Simulation summary

Compound, Space group, Case, Functional, Remark, Result
Cd1 Mg6 O8 Zn1, P4/mmm, H interstitial, HSE, -, E(+/−) - E_VBM 2.68 eV; E_CBM - E(+/−) 0.29 eV
LaPdSbO6, P312, Sb on Pd's site, r²SCAN with HSE06 band edges, further charges may be stable, E(+/0) - E_VBM 2.52 eV; E_CBM - E(+/0) 1.03 eV
O24 Ti7 Zr5, Pc, "antisite Ti on the Zr sublattice, at (0, 0.08, 0), Wyckoff 2a", r²SCAN with HSE06 band edges, "Its formation energy is below zero at every Fermi level, so either the crystal takes up this defect in bulk, or a competing phase that would limit it isn't listed", E(2+/0) - E_VBM 0.74 eV; E_CBM - E(2+/0) 4.10 eV
Cd2ZnTe2Se, Cmc21, F on Se's site, HSE, -, E(+/−) - E_VBM 1.44 eV; E_CBM - E(+/−) 0.31 eV